DFT results

When BaPdIrO₆ [P312, no. 149] is calculated with DFT-r2SCAN, the modulus of elasticity in shear is 35.6 GPa, the Young's modulus is 95.1 GPa, the Poisson ratio is 0.34, the ρ_calc is 6.47 g/cc, the inverse volume compressibility is 93.5 GPa and the universal anisotropy is 0.78.
We ran r2SCAN+rVV10 on AgIBr₅ [P-1, no. 2] and found that its number of 4d electrons per silver atom in filled states is 9.6, its band center ε_4d − EF of occupied Ag states is -3.70 eV, its number of 5p electrons per iodine atom in filled states is 4.2, its band center ε_5p − EF of occupied I states is -4.21 eV, its number of 4p electrons per bromine atom in filled states is 5.3 and its band center ε_4p − EF of occupied Br states is -2.16 eV.
We ran DFT-r2SCAN on the 99Ru Mössbauer spectrum of NdRu₄B₄ [I4₁/acd, no. 142] and found that its δ(Ru) relative to metallic Ru is -0.24 mm/s, its ruthenium nuclear quadrupole coupling e²Qq is -0.44 mm/s, its principal component of the electric field gradient at the ruthenium site is -5.67 ×10²¹ V/m² and its asymmetry parameter of the electric field gradient at Ru is 0.82.
When MnFe₂I₆Br₂ [P-3, no. 147] is calculated with DFT-HSE06, the largest absolute integrated magnetization in any Mn atomic sphere is 4.56 μB, the largest absolute integrated magnetization in any Fe atomic sphere is 3.80 μB and the largest absolute integrated magnetization in any Br atomic sphere is 0.18 μB.
When CdIn₄I₆ [P4/mnc, no. 128] is calculated with DFT-HSE06, the computed smallest direct gap is 1.98 eV, the computed SOC-corrected band gap is 1.80 eV and the computed minimum direct band gap with spin-orbit coupling is 1.85 eV.
We ran DFT-r2SCAN on MgAg₂ZnGa [P3m1, no. 156] and found that its ΔEf is 0.0 eV per atom.
When BaFe(SeO₄)₂ [P-1, no. 2] is calculated with r2SCAN+U, the bulk modulus divided by modulus of rigidity is 1.87, the P-wave velocity VP is 4.37 km/s, the transverse acoustic velocity is 2.44 km/s, the average sound speed v_avg is 2.72 km/s, the T_Debye is 336 K and the lower limit of lattice thermal conductivity is 0.89 W/m-K.
We ran r2SCAN+rVV10 on C₁₀H₁₅NO [P2₁, no. 4] and found that its C44 is 10.5 GPa, its C55 is 9.0 GPa, its C66 is 11.6 GPa, its C15 is -2.9 GPa, its C25 is -3.2 GPa and its C35 is -5.1 GPa.